Q: What does r2SCAN+rVV10 give for Si substituting for Ga at the 180° domain wall on (21-30) in wurtzite GaN (an IDB* with a kink every 2½ cells, whose step moves those kinks, charge +1, one defect per 87 Å² of wall) (remark: not checked against measurements; uncorrected for its images' field, which can attract the wall)?
A: The ΔE‡ of the domain-wall step through the defect, easier direction is 1.677 eV, the Ea for the wall step through the defect, harder direction is 1.678 eV, the overall activation energy for the domain wall to cross the defect, easier direction is 1.677 eV and the Ea for domain-wall motion past the defect (overall, hard direction) is 1.736 eV.

Task: estimate the r2SCAN+rVV10 result for wurtzite GaN doped with Ti (18.8% of cation sites), charge-compensated by cation vacancies (6.25% of cation sites) (stress-free, one quasi-random Ga36Ti9N48 cell, uniform polarization reversal through the layered hexagonal structure).
Answer: average volume per cation in the transition-state structure 21.95 Å3, lattice parameter ratio c/a of the transition-state structure 1.361 and calculated E_gap (at the transition state) 1.98 eV

Q: What does HSE06 on r2SCAN geometries give for an In atom (neighbours O at 2.07, 2.13, 2.13, 2.17 and 2.17 Å; nearest metal Ga at 2.98 Å; 4.66 Å from the defect) at an O vacancy holding one H (charge 0; as H on metal; the missing O was bonded to 2 Ga and 1 Zn; nearest metals Zn at 1.7 Å, Ga at 1.7 Å, Ga at 2.7 Å, Ga at 3.6 Å and In at 3.8 Å) in low-density non-crystalline InGaZnO4 (mass density 4.75 g/cm³) (remark: not checked against measurements; a learned potential made the glass; it may ionize in a larger cell; this method's Ga and In couplings were 30 to 70% too small in two measured radicals; the isotropic part lacks core polarization; this form is never the stable one in HSE06)?
A: The ¹¹⁵In Fermi contact hyperfine coupling is 137 MHz, the ¹¹⁵In hyperfine interaction along the principal axis of weakest coupling is 135 MHz, the middle eigenvalue of the In-115 hyperfine matrix (ordered by magnitude) is 137 MHz and the ¹¹⁵In HFCC (largest-magnitude principal component) is 139 MHz.

Task: estimate the rev-vdW-DF2//r2SCAN+rVV10 result for the reaction O-H* + CoCp2 → O-Co(C5H5)* + CpH (CoCp2 = bis(cyclopentadienyl)cobalt) at a full inhibitor layer of (dimethylamino)trimethylsilane (bound by SiMe3(NMe2) + H* → SiC3H9* + C2H7N; 2.8 per nm²) on a-SiO2 with an OH site density of 4.1 sites/nm² (1.45 nm² cell) (remark: not checked against measurements; a spectator ligand has slipped on or left its metal; one patch of a glass that a learned potential made; the slab has a lower form).
Answer: ΔE, separated reactants → adsorbed products 2.57 eV

Q: What does binary-encounter-Bethe (BEB) theory on Hartree-Fock orbitals with an ωB97M-V threshold give for gaseous NO3 (name: the neutral radical of the nitrato ligand) (remark: not checked against measurements; its ionization threshold is unsure)?
A: The total electron-impact ionization cross section at 200 eV is 4.39 Å², the total electron-impact ionization cross section at 500 eV is 2.87 Å² and the total electron-impact ionization cross section at 1000 eV is 1.82 Å².

Task: estimate the r2SCAN+rVV10 with PBEsol's Born charges and ε∞ result for perovskite-phase SrTiO3 with Ca occupying 1 of the Sr sites in 8 formula units (stress-free, space group P1, pseudocubic axes a ≤ b ≤ c, single domain at 0 K and fixed strain) (remark: this method missed its lab check; functionals disagree on whether it's polar; the cell is polar, so this may be a frozen ferroelectric's response; omits the quantum motion that keeps real SrTiO3 non-polar).
Answer: large-signal εr (E ∥ c, ±1 MV/cm) 223, field-induced polarization at 1 MV/cm along c (stiffer field polarity) 17.66 μC/cm2, stored energy per unit volume at 1 MV/cm applied along c in the stiffer sense 5.95 J/cm³, P_ind (1 MV/cm, c axis, softer polarity) 21.67 μC/cm2 and capacitive energy density at a c-axis field of 1 MV/cm (dielectrically softer polarity) 6.46 J/cm³

Task: estimate the transition-state theory on rev-vdW-DF2//r2SCAN+rVV10 result for the reaction Hf(OtBu)4 → Hf(OtBu)3* + OtBu* (Hf(OtBu)4 = tetrakis(tert-butoxo)hafnium) at a full inhibitor layer of 3-hexyne (bound by hexyne → C6H9* + ½ H2; 2.7 per nm²), less one molecule per cell, on bare Cu(111) (1.48 nm² cell, gas at 10 Pa) (remark: not checked against measurements; the inhibitors move aside, over an unknown barrier; with estimated vibrations).
Answer: log10[k(250 °C)/s⁻¹] for the adsorbed precursor state reacting -8.9

Task: estimate the ωB97X-D3(BJ) result for an intermediate of the gas-phase ligand exchange MoO2Br2 + Al(N(CH3)2)3 → MoO2(N(CH3)2)Br + Al(N(CH3)2)2Br (singlet, with both the old and the new bonds).
Answer: distance between the Mo and Br atoms whose bond is broken in the reaction 2.74 Å, Mayer bond order for the molybdenum–bromine bond that undergoes cleavage in the reaction 0.58, distance between the Al and N atoms whose bond is broken in the reaction 1.97 Å, Mayer bond order for the aluminum–nitrogen bond that undergoes cleavage in the reaction 0.56, distance between the Mo and N atoms that become bonded in the reaction 2.11 Å and bond order (Mayer) of the Mo–N bond formed on going from reactants to products 0.67

Task: estimate the ωB97X-D3(BJ) result for gaseous Sn(tBu)(NMe2) (name: (tert-butyl)(dimethylamido)tin).
Answer: q_Hirshfeld(Sn) 0.29 e, sum of Hirshfeld atomic charges over the CMe₃ group -0.14 e and Hirshfeld (stockholder) charge on the dimethylamido moiety -0.15 e

Task: estimate the DFT (PBEsol) result for polar orthorhombic (Pca21) Hf0.5Zr0.5O2 with Ga on 6.25% of the cation sites and compensating vacancies on 1.56% of the O sites ((001) film at -3% biaxial strain, one quasi-random Hf15Zr15Ga2O63 cell) (remark: not checked against measurements).
Answer: cell parameter a 5.078 Å, cell length b 4.872 Å and c-axis length 5.156 Å

Q: What does hybrid DFT (HSE06) give for oxygen vacancy with 2 incorporated hydrogen atoms near the interface of amorphous HfO2 on amorphous In2O3 (5.4 Å into the amorphous HfO2 from interface 1) (remark: one site in one model; a nearby site is lower; a lower state of another sort isn't counted; a lower structure may be missing; the passivant doesn't stay bonded at the defect; not checked against measurements)?
A: The −ΔE for the capture of 2 free H atoms, EF at the VBM of a-In2O3 is 10.30 eV, the binding energy against dissociation into 2 free H atoms (positive = bound), at EF = EV + Eg/2 of amorphous In2O3 is 8.26 eV and the total binding energy with respect to 2 isolated H atoms (positive = stable), Fermi level at the a-In2O3 conduction band edge is 6.22 eV.

Q: What does rev-vdW-DF2 on r2SCAN+rVV10 geometries give for single K atom on freestanding 1H-phase MoTe2 monolayer with two Te vacancies on opposite faces at nearest sites (remark: the same calculation in r2SCAN+rVV10 missed its lab check; the highest hop lies on one face, not in the crossing)?
A: The transition-state energy for penetration relative to the free atom is 0.73 eV and the energy of the penetration transition state referenced to the adatom on the pristine sheet is 1.93 eV.

Task: estimate the LC-ωPBE-D3(BJ)/SMD//B3LYP-D4 result for the aqueous cleavage of the Si-N bond of Si(OH)3-NHSiH3 (a cluster model of silicon nitride) by two HF (3 further explicit waters, etchant at 1 mol/L, its parts already together, associative path) (remark: this method missed its lab check).
Answer: G(reactant complex) − G(separated reactants) at 25 °C 19.7 kJ mol⁻¹, ΔG_TS1 referenced to the separate reactants (Si–F bond making and H transfer, T = 25 °C) 38.4 kJ mol⁻¹, Gibbs energy of the addition intermediate at 25 °C measured from the isolated reactants -5.5 kJ mol⁻¹, ΔG(isolated reactants → transition state 2) for cleavage of the Si–N bond at 25 °C 7.1 kJ mol⁻¹ and Gibbs energy ΔG of the post-reactive complex relative to the reactants at infinite separation (25 °C) -50.7 kJ mol⁻¹

Q: What does transition-state theory on r2SCAN+rVV10 give for the reaction Ru(chd)(CO)3 → Ru(chd)(CO)3* (between the inhibitors; Ru(chd)(CO)3 = tricarbonyl(1,3-cyclohexadiene)ruthenium) at a full inhibitor layer of (dimethylamino)trimethylsilane (bound by SiMe3(NMe2) → SiC5H14N* + ½ H2; 1.9 per nm²) on pristine Ru(0001) (1.57 nm² cell, gas at 10 Pa) (remark: not checked against measurements; from a constrained structure, not a true saddle; the inhibitors move aside, over an unknown barrier; the top may be a constrained point on the way into the layer; with estimated vibrations)?
A: The common logarithm of the net per-site reaction rate in s⁻¹ at 150 °C, competition from other reactions ignored is 3.3, the common logarithm of the net per-site reaction rate in s⁻¹ at 250 °C, competition from other reactions ignored is 2.3 and the common logarithm of the net per-site reaction rate in s⁻¹ at 350 °C, competition from other reactions ignored is 1.6.

Q: What does hybrid DFT (HSE06) give for Mo-substitutional Os in freestanding ML 2H-MoS2?
A: The upper limit of the stable charge-state range is 2 e and the lowest accessible stable charge state q is 0.00 e.

Task: estimate the ωB97M-V//ωB97X-D3(BJ) result for the gas-phase dissociative electron attachment e⁻ + BMe2(NEtMe) → BMe(NEtMe) + CH3⁻ (remark: not checked against measurements).
Answer: reaction threshold energy from thermochemistry at 0 K 4.37 eV

Task: estimate the CCSD(T)//ωB97X-D3(BJ) result for the gas-phase dissociative electron attachment e⁻ + InF2I → InF2⁻ + I (remark: not checked against measurements).
Answer: reaction threshold energy from thermochemistry at 0 K -0.63 eV

Q: What does rev-vdW-DF2 give for the decomposition of surface-bound CH2CCHC to surface-bound CHCCHC and hydrogen adatom on Rh(111) (remark: not checked against measurements)?
A: The reaction energy with each species adsorbed separately is 0.01 eV.

Task: estimate the optB88-vdW//rev-vdW-DF2 result for the elementary step IrH(PF3)4* + * → IrH(PF3)3* + PF3* on Ir(111) (remark: the same calculation in rev-vdW-DF2 missed its lab check; no saddle, as the path falls straight to the products; further bonds break past the saddle).
Answer: energy of the highest point on the proposed path relative to the adsorbed reactant 0.19 eV and E_max of the proposed path vs. gas-phase reactant -0.70 eV

Q: What does r2SCAN molecular dynamics give for the recoil ejection of F from the surface of initially bare TiN(100), then modified (added F: 16.8 per nm²) (kick along the outward normal to the F atom, which has 1 F-Ti bond to the surface and is outermost, 0.71 nm² cell at 0 K, one trajectory after a recoil of 6.123 eV) (remark: the fragment may still share charge with the slab where its flight was stopped)?
A: The magnetic moment from the spin density inside the F's atomic spheres at a simulation time of 7.14 fs is 0.00 Bohr magnetons, the magnetic moment from the spin density inside the F's atomic spheres at a simulation time of 15.72 fs is 0.00 Bohr magnetons, the magnetic moment from the spin density inside the F's atomic spheres at a simulation time of 24.42 fs is 0.00 Bohr magnetons, the magnetic moment from the spin density inside the F's atomic spheres at a simulation time of 36.8 fs is 0.35 Bohr magnetons and the magnetic moment from the spin density inside the F's atomic spheres at a simulation time of 50.74 fs is 0.47 Bohr magnetons.

Q: What does LAK on r2SCAN geometries give for an O atom (bonded to 3 Zn; 3.53 Å from the defect) at an O vacancy (charge 0; the missing O was bonded to 3 In and 1 Zn; nearest metals In at 1.2 Å, Zn at 2.1 Å, In at 2.3 Å, In at 3.1 Å and In at 3.2 Å) in amorphous ternary oxide containing indium and zinc in a mole ratio of 1 to 2 (remark: such values missed their lab check; a learned potential made the glass; the structure isn't a minimum in HSE06)?
A: The oxygen-17 quadrupolar coupling C_Q is 4.76 MHz.

Q: What does CCSD(T)//ωB97X-D3(BJ) give for the gas-phase dissociative electron attachment e⁻ + SnH3(iPr) → SnH2(iPr) + H⁻ (remark: not checked against measurements)?
A: The reaction threshold energy from thermochemistry at 0 K is 2.50 eV.

Q: What does r2SCAN+rVV10 give for a surface Mo atom (bonded to 10 Mo, and to 2 Cl of the adsorbate; 0.1 Å above the adsorbate-free surface's top heavy atom) beside the adsorbed product of the step MoCl5 → MoCl4* + Cl* on bare Mo(110) (coverage 0.89 per nm²) (remark: the product may have lower forms)?
A: The min. Mo-Mo bond distance is 2.68 Å, the largest bonded Mo–Mo distance is 3.16 Å, the shortest Mo–Cl bond length to the adsorbate is 2.63 Å and the maximum Mo–Cl bond distance to the adsorbate is 2.85 Å.

Task: estimate the RPBE on rescaled PBEsol geometries result for the [1-10]-oriented step edge on the (110) face of WSi2 (C11b structure, unreconstructed, one layer high, from the vicinal (3 3 -2) surface with terraces 11.7 Å wide, third lowest-energy edge termination in PBEsol at midway chemical potentials, whose least coordinated atom is W with 5 neighbours, with 1 fewer Si atom per period than the crystal and its terraces would have) (remark: such dipoles came out smaller than the few measured ones).
Answer: electric dipole moment of one repeat length of step (positive for work function change ΔΦ < 0) 0.396 D

Q: What does ωB97M-V//PBE0-D3(BJ) give for the gas-phase reaction GeH3Br → GeH2Br + H?
A: The bond-breaking enthalpy at 298 K is 340.7 kJ mol⁻¹, the reaction Gibbs free energy at 298 K and 1 bar is 303 kJ mol⁻¹, the reaction Gibbs free energy at 500 K and 1 bar is 277 kJ mol⁻¹ and the reaction Gibbs free energy at 700 K and 1 bar is 250 kJ mol⁻¹.

Task: estimate the hybrid DFT (HSE06) result for missing O atom near the interface of amorphous SiO2 with amorphous InGaZnO4 (0.3 Å into the amorphous SiO2 from interface 1, at a site bonded to 1 In + 1 Si + 1 Zn, Fermi level at the VBM of amorphous InGaZnO4, against O2 molecules) (remark: one site in one model; not checked against measurements).
Answer: formation energy for a defect charge of +1 2.50 eV and formation energy for a defect charge of 0 4.90 eV

Task: estimate the ωB97M-V/C-PCM//B3LYP-D4 result for the aqueous cleavage of the Si-Si bond of Si(SiH3)(CH3)(OH)-SiH3 (a cluster model of silicon with carbon) by HF2⁻ (3 further explicit waters, etchant at 1 mol/L, associative path) (remark: this method missed its lab check; the change with temperature is unreliable).
Answer: base-10 logarithm of the per-bond Eyring rate in s⁻¹ at 80 °C and an etchant concentration of 1 mol L⁻¹ 1.7

Task: estimate the HSE06//r2SCAN+rVV10 result for MgO(111) pre-fluorinated to 13.1 bridging F/nm², with 3.3 O/nm² subsequently replaced at 2 F per O (0.92 nm² cell) (remark: a rebuilt layer, which a real surface needn't reach).
Answer: VBM of the upper half of the slab vs. vacuum -8.68 eV and LUMO level of the upper half of the slab relative to vacuum -1.90 eV

Task: estimate the ωB97M-V/SMD//B3LYP-D4 result for the solution-phase oxidation by HO2⁻ of the Ge–Si linkage in GeH(OH)2–SiH3 (a cluster mimicking SiGe, with water as solvent) (3 further explicit waters, etchant at 1 mol/L, multistep oxidation) (remark: this method missed its lab check).
Answer: G(reactant complex) − G(separated reactants) at 25 °C 14.2 kJ mol⁻¹, ΔG of TS1 for Si-O bond formation at 25 °C with respect to the separate reactants 21.8 kJ mol⁻¹, Gibbs energy change on forming the intermediate (bond not yet broken) from the isolated reactants at 25 °C 5.8 kJ mol⁻¹, Gibbs energy of the second transition state relative to the separated reactants (Ge-O forms, Ge-Si breaks and O-O breaks, 25 °C) 30.1 kJ/mol and Gibbs energy ΔG of the post-reactive complex relative to the reactants at infinite separation (25 °C) -462.9 kJ mol⁻¹

Q: What does B2GP-PLYP-D3(BJ)//ωB97X-D3(BJ) give for the NiBr⁻ + H dissociation channel of electron attachment to an isolated NiHBr molecule (remark: not checked against measurements; a ground state's spin is unsure; an electronic state is unsure)?
A: The reaction threshold energy from thermochemistry at 0 K is 1.16 eV.

Q: What does HSE06-D3(BJ)//r2SCAN+rVV10 with a ωB97M-V cluster correction give for the reaction SiH3* + H* → SiH2* + H2(g) (elimination from an adsorbed fragment; the group's H leaves with the other site's H) at two neighbouring top atoms (C-SiH3 and C-H) on otherwise H-covered 4H-SiC(000-1) (0.98 nm² cell) (remark: not checked against measurements)?
A: The energy of reaction including desorption of the gaseous product is 2.05 eV, the reaction energy (to the adsorbed products, before desorption) is 1.98 eV and the gaseous product desorption energy is 0.07 eV.

Q: What does DFT (r2SCAN) give for the V_O-2H complex in a-In2O3 (remark: a learned potential made the glass; not checked against measurements; the RPA puts such levels lower in energy)?
A: The standard deviation over sites of the Fermi level at which charge states +2 and 0 have equal formation energy is 0.25 eV and the σ of ε(+2/0) over sites, after any downhill hop at each charge is 0.21 eV.